First-principles data

Formula & Space group & System & Theory & Remark & Result \\
\hline
a-InGaZnO$_{4}$ with OH coverage of 6.9 nm⁻² & - & O atom (in AlClHO; bonded to H and Al, and to Zn of the surface) of the adsorbed product of the step O-AlCl2* + H2O → O-AlCl(OH)* + HCl (earlier: AlCl3 monomer binds at O-H and loses Cl as HCl), areal coverage of 0.86 per square nanometer & HSE06 ΔSCF on r²SCAN+rVV10 geometries & its lab check passed, but had no case like this; one small patch, and a learned potential made the glass; the surface is metastable, as it has a lower form; the product may have lower forms & O 1s core-level binding energy (CLBE, from the surface's pre-adsorption vacuum level, aligned to one measured peak) 536.65 eV; ΔE$_{B}$(O 1s) relative to the substrate line 2.12 eV \\
free-standing α-Al$_{2}$O$_{3}$(11-20) slab (corundum, R-3c) with 6 cation layers & - & top and bottom surfaces each with 1 additional O bonded as peroxide per 36 Å² in-plane cell, indices in the 4.8 × 4.8 × 13.0 Å basis & r²SCAN+rVV10 & not checked against measurements & layer-averaged cation Bader charge (cation layer 1 from the surface, mean of top and bottom) 2.50 e; layer-averaged cation Bader charge (cation layer 2 from the surface, mean of top and bottom) 2.52 e; layer-averaged cation Bader charge (cation layer 3 from the surface, mean of top and bottom) 2.52 e \\
diamond-cubic Ge & Fd-3m & Au on Ge's site & HSE & an unsure finite-size correction; this method missed its lab check on levels & no-phonon line energy for electron trapping by the defect in charge state 0 0.43 eV \\
unsupported 6-cation-layer (100) slab cleaved from ferroelectric o-ZrO$_{2}$ (Pca21) & - & c as the polar axis, adsorbate-free 1×2 supercell of area 51 Å² containing 1 Sr_Zr and 1 V_O, dopants in the first cation layer from the surface & LDA on r²SCAN+rVV10 geometries & not checked against measurements & E$_{sol}$ vs. SrO (rock salt, consumed) and ZrO$_{2}$ (monoclinic, released) -1.008 eV per Sr; Δ(E$_{vac}$,near − E$_{vac}$,far) on doping (faces near to and far from the dopants) -1.16 eV \\
gaseous bis(bis(trimethylsilyl)amido)tin (Sn(hmds)2) & - & Si atom (bonded to N and 3 C; one of 4 alike), isolated-molecule calculation & RPBE ΔSCF on r²SCAN+rVV10 geometries & - & vacuum-referenced Si 2p3/2 core-level binding energy calibrated against one experimental peak 105.48 eV; ΔBE(Si 2p3/2) vs. gas-phase SiH$_{4}$ (reference Si bonded to 4 H) -1.62 eV \\
In-Ga-Zn oxide (amorphous, 3:1:2 metal atomic ratio) & - & Ga atom (bonded to 4 O at 1.81 to 1.93 Å), quenched sample no. 3, free of defects & LAK on r²SCAN geometries & such values missed their lab check; a learned potential made the glass; the sign means little, as η is near 1 & ⁷¹Ga quadrupolar coupling constant C_Q -14.3 MHz \\
an isolated pair of neutral Ru and Lu atoms & - & lowest electronic state found, relative to the separate atoms & scalar-relativistic Hartree-Fock & not checked against measurements & interaction energy at a separation of 1.4 Å 29.18 eV; interaction energy at a separation of 1.5 Å 17.75 eV; interaction energy at a separation of 1.6 Å 10.80 eV; interaction energy at a separation of 1.8 Å 4.214 eV; interaction energy at a separation of 2 Å 1.672 eV \\
aqueous-phase scission of the germanium–silicon bond in GeH(OH)$_{2}$-SiH$_{3}$ (a molecular model for SiGe) by the HF$_{2}$⁻ ion & - & 3 additional explicit waters, etchant concentration 1 mol/L, associative mechanism, alternative to the lowest-energy path located & ωB97M-V/C-PCM//B3LYP-D4 & this method missed its lab check; ωB97M-V's barriers for Ge and SiGe are far above those from measured etch rates & ΔG‡ at 25 °C (maximum rise in G from the reactants or any prior minimum) 138.3 kJ mol⁻¹ \\
gas-phase reaction SnH2F2 → SnHF2 + H & - & - & r²SCAN-D4//PBE0-D3(BJ) & - & enthalpy of bond dissociation at 298 K 290.7 kJ mol⁻¹ \\
single Fe atom on a suspended 1T-PtSe$_{2}$ monolayer containing a single Pt vacancy & - & - & rev-vdW-DF2 on r²SCAN+rVV10 geometries & not checked against measurements; may not be converged; the atom pulls one of the sheet's from its place; leaving the opening costs more & activation energy for passing through the sheet from above, starting from the landing site 3.92 eV; bottom-to-top penetration barrier (E$_{b}$) from the as-landed adsorbed state 0.64 eV \\
Si-terminated TaSi$_{2}$(10-12) with one Ta atom 0.8 Å below the surface replaced by In & - & indium relaxes away from the ideal site & rev-vdW-DF2 & this method missed its lab check on pure metals & ΔE$_{sub}$ (In from InH$_{3}$(g) − 3/2 H$_{2}$(g), Ta to Ta(s)) -0.62 eV; ΔE$_{seg}$ (this site minus the equivalent site at 4.2 Å depth) -2.92 eV \\
*TiNF$_{3}$ → *TiNF$_{2}$ + *F on the N/Ti-terminated TiN(100) facet & - & - & RPBE//rev-vdW-DF2 & this method puts whole depositions too far uphill & ΔE$_{rxn}$ (species adsorbed separately) 0.41 eV \\
isolated Na⁰–S⁰ atom pair & - & μ < 0 if S is δ−, lowest-energy electronic solution found & scalar-relativistic r²SCAN & - & μ(R = 0.9 Å) -2.32 D; μ(R = 1 Å) -2.29 D; μ(R = 1.1 Å) -2.46 D; μ(R = 1.2 Å) -2.97 D; μ(R = 1.3 Å) -3.84 D; μ(R = 1.4 Å) -4.84 D \\
clean W(100) & - & one impact of a neutral 8 eV He atom, normal incidence, impact parameters 0.46 Å to top-layer W and 1.80 Å to W at depth 1.5 Å, slab at 0 K, depth measured from the topmost host atom, positive inward & r²SCAN molecular dynamics & one trajectory, not a mean & instantaneous slab kinetic energy (t = 20.2 fs) 0.47 eV; instantaneous slab kinetic energy (t = 23.7 fs) 0.46 eV; instantaneous slab kinetic energy (t = 27.2 fs) 0.44 eV; instantaneous slab kinetic energy (t = 30.6 fs) 0.41 eV; instantaneous slab kinetic energy (t = 71.2 fs) 0.13 eV \\
initially bare Al(111), after adsorbing 29.0 H per nm² & - & 0.83 nm² cell & r²SCAN+rVV10 & a rebuilt layer, which a real surface needn't reach & number of back bonds broken in the simulation cell 39 \\
a 3-atom Ti cluster on Cu(111) & - & lowest flat-lying form & r²SCAN+rVV10 & - & minimum Ti–Ti distance within the cluster 2.52 Å; min. distance to a surface copper atom 2.46 Å; cluster net charge from Bader analysis 1.91 e; net Hirshfeld spin moment of the cluster 4.5 μ_B; cluster–substrate binding energy excluding the relaxation of the detached cluster (positive = bound) 8.02 eV \\